DFT (PBEsol) run on Pt3Pd2 (R-3m), (10-11) surface, 7.1 Å film finished: mean NN distance = 2.670 Å, film thickness t from the outermost nuclear positions = 6.462 Å, minimum atomic pair distance r_min = 2.653 Å
DFT (PBEsol) run on chalcopyrite CuInSe2(110) (I-42d), 10.2 Å film finished: mean NN distance = 2.411 Å, film thickness t from the outermost nuclear positions = 8.716 Å, minimum atomic pair distance r_min = 2.305 Å
PBE+D3(BJ) run on BiSbSeTe2 (C2/m), 2D sheet, 1 layer finished: mean NN distance = 2.982 Å, z_max − z_min of the atomic positions = 7.188 Å, cell parameter a = 4.217 Å, lattice parameter b = 7.316 Å
rev-vdW-DF2 run on alpha-GeSe (Pnma), sheet, 2 layers finished: mean NN distance = 2.552 Å, z_max − z_min of the atomic positions = 8.124 Å, average layer spacing d_avg = 5.543 Å
r2SCAN meta-GGA run on MgHf2O5(001) (Cmcm), 15.5 Å film finished: mean NN distance = 1.972 Å, film thickness t from the outermost nuclear positions = 14.49 Å, minimum atomic pair distance r_min = 1.832 Å
PBE+D3(BJ) run on GaTe (R3m), sheet, 1 layer finished: mean NN distance = 2.565 Å, z_max − z_min of the atomic positions = 5.019 Å, cell parameter a = 4.075 Å
DFT (PBEsol) run on PtHgSn (F-43m), (110) surface, 6.8 Å film finished: mean NN distance = 2.741 Å, film thickness t from the outermost nuclear positions = 4.835 Å, minimum atomic pair distance r_min = 2.684 Å
DFT (PBE) run on IrCoGeSi(001) (P2_1), 14.3 Å film finished: mean NN distance = 2.368 Å, film thickness t from the outermost nuclear positions = 13.75 Å, minimum atomic pair distance r_min = 2.247 Å
DFT (PBE) run on TaNbO5(010) (P2_1/m), 3.9 Å film finished: mean NN distance = 1.853 Å, film thickness t from the outermost nuclear positions = 2.221 Å, minimum atomic pair distance r_min = 1.818 Å
r2SCAN meta-GGA run on In3PAsSb(010) (Cm), 6.5 Å film finished: mean NN distance = 2.612 Å, film thickness t from the outermost nuclear positions = 5.142 Å, minimum atomic pair distance r_min = 2.521 Å
DFT (PBE) run on Hg2As3I(001) (C2/c), 12.5 Å film finished: mean NN distance = 2.601 Å, film thickness t from the outermost nuclear positions = 11.77 Å, minimum atomic pair distance r_min = 2.441 Å
DFT (PBE) run on SnGeSb2Te5(010) (Cm), 9.3 Å film finished: mean NN distance = 2.884 Å, film thickness t from the outermost nuclear positions = 6.879 Å, minimum atomic pair distance r_min = 2.723 Å